formula  system  method  remark  standard Gibbs energy change at 25 °C [kJ/mol]
the aqueous conversion of [V(C6H4O2)(H2O)4]⁺ (octahedral, triplet, ligand bound by 2 phenolic O) to [V(C6H5O2)(OH)(H2O)4]⁺ (octahedral, triplet, ligand bound by 1 phenolic O, protonated at phenolic O)  balanced by liquid water; ligand, in any protonation state: catecholate  LC-ωPBE-D3(BJ)/SMD//B3LYP-D4 with no outer waters  not checked against measurements  23.7
aqueous conversion of [Ni(HO2)(H2O2)(O2)(H2O)3] (octahedral, quartet, ligand bound by 2 O and 1 OH, protonated at O ×2 and coordinated O) to [Ni(HO2)(H2O2)(O2)(H2O)2] (square pyramidal, doublet, ligand bound by 2 O and 1 OH, protonated at O ×2 and coordinated O)  balanced by liquid water; ligand, in any protonation state: peroxide  r2SCAN-D4/SMD//B3LYP-D4 with no outer waters  not checked against measurements; a ligand is largely a radical, so the oxidation state is only formal  34.1
aqueous conversion of [Ba(C4H4O6)(OH)(H2O)5]⁻ (distorted dodecahedral, singlet, ligand bound by 2 carboxyl O, protonated at alcohol O ×2) to [Ba(C4H4O6)(OH)(H2O)4]⁻ (capped trigonal prismatic, singlet, ligand bound by 2 carboxyl O, protonated at alcohol O ×2)  balanced by liquid water; ligand, in any protonation state: L-tartrate  LC-ωPBE-D3(BJ)/SMD//B3LYP-D4 with no outer waters  not checked against measurements  -1.3
the aqueous conversion of [Ba(OH)(H2O)7]⁺ (dodecahedral, singlet) to [Ba(OH)(H2O)6]⁺ (pentagonal bipyramidal, singlet)  balanced by liquid water  LC-ωPBE-D3(BJ)/SMD//B3LYP-D4 with no outer waters  not checked against measurements  7.6
aqueous conversion of [VF3(OH)(H2O)2]⁻ (distorted octahedral, triplet) to [VF3(OH)]⁻ (tetrahedral, triplet)  balanced by liquid water  PBE0-D3(BJ)/SMD//B3LYP-D4 with no outer waters  not checked against measurements  -0.8
aqueous conversion of [Mg(C6H4O2)(OH)(H2O)2]⁻ (trigonal bipyramidal, singlet, ligand bound by 2 phenolic O) to [Mg(C6H4O2)(OH)(H2O)4]⁻ (octahedral, singlet, ligand bound by 1 phenolic O)  balanced by liquid water; ligand, in any protonation state: catecholate  ωB97M-V/SMD//B3LYP-D4 with no outer waters  not checked against measurements  34.5
aqueous conversion of [ScBr(H2O)5]²⁺ (octahedral, singlet) to [ScBr(H2O)6]²⁺ (pentagonal bipyramidal, singlet)  balanced by liquid water  LC-ωPBE-D3(BJ)/SMD//B3LYP-D4 with no outer waters  not checked against measurements  15.9
aqueous conversion of [Co(CH2N5)(CH3N5)(OH)(H2O)3]⁺ (octahedral, singlet, ligand bound by 2 ring N, protonated at ring N) to [Co(CH2N5)2(H2O)4]⁺ (octahedral, quintet, ligand bound by 2 ring N)  balanced by liquid water; ligand, in any protonation state: 5-aminotetrazolate  PBE0-D3(BJ)/SMD//B3LYP-D4 with no outer waters  not checked against measurements  -21.1
aqueous conversion of [Mg(C6H5O7)(OH)(H2O)2]²⁻ (octahedral, singlet, ligand bound by 1 alcohol OH and 2 carboxyl O, protonated at coordinated alcohol O) to [Mg(C6H5O7)(OH)(H2O)]²⁻ (trigonal bipyramidal, singlet, ligand bound by 1 alcohol OH and 2 carboxyl O, protonated at coordinated alcohol O)  balanced by liquid water; ligand, in any protonation state: citrate  ωB97M-V/SMD//B3LYP-D4 with 12 explicit outer waters and a learned potential's vibrations  not checked against measurements; unsure by about 10 kJ/mol  36.0
aqueous conversion of [Ge(H3SiO4)2(OH)4]²⁻ (octahedral, singlet, ligand bound by 2 O, protonated at O ×6) to [Ge(H2SiO4)(H3SiO4)(OH)3]²⁻ (trigonal bipyramidal, singlet, ligand bound by 2 O, protonated at O ×5)  balanced by liquid water; ligand, in any protonation state: silicate  ωB97M-V/SMD//B3LYP-D4 with no outer waters  not checked against measurements  -1.1
aqueous conversion of [Hf(C5H7O2)2(H2O)4]²⁺ (square antiprismatic, singlet, ligand bound by 4 carbonyl O) to [Hf(C5H7O2)2(H2O)3]²⁺ (capped trigonal prismatic, singlet, ligand bound by 4 carbonyl O)  balanced by liquid water; ligand, in any protonation state: acetylacetonate  LC-ωPBE-D3(BJ)/SMD//B3LYP-D4 with no outer waters  not checked against measurements  0.0
the aqueous conversion of [Sr(C4H4O6)(OH)(H2O)5]⁻ (distorted pentagonal bipyramidal, singlet, ligand bound by 1 carboxyl O, protonated at alcohol O ×2) to [Sr(C4H4O6)(OH)(H2O)3]⁻ (capped trigonal prismatic, singlet, ligand bound by 2 alcohol OH and 1 carboxyl O, protonated at coordinated alcohol O ×2)  balanced by liquid water; ligand, in any protonation state: L-tartrate  r2SCAN-D4/SMD//B3LYP-D4 with no outer waters  not checked against measurements  3.2